Crystal; Space group; Case; Method; Cell volume per atom [Å³/atom]
Hg2Zn3SeTe4; Imm2; -; DFT-PBE; 31.4
Cd5S4Se; I-4m2, No. 119; -; PET-OMat-S (machine-learned potential); 26.9
Ga3AlP4; Amm2, No. 38; +2% biaxial strain in the (001) plane; PW91; 21.6
Li3Ag2F5; Immm, No. 71; -0.8% biaxial strain in the (001) plane; DFT-PBEsol; 10.4
Ga3AsSb2; I-4m2, No. 119; -; DFT-PBEsol; 26.5
WAsBr; P-6m2, No. 187; at 3 GPa; PBE+D3(BJ); 18.4
NbMoPt6; P-6m2, No. 187; +1% uniaxial strain along [0001]; DFT-r2SCAN; 15.6
SnSiO4; Cmmm, No. 65; -; vdW-DF; 10.6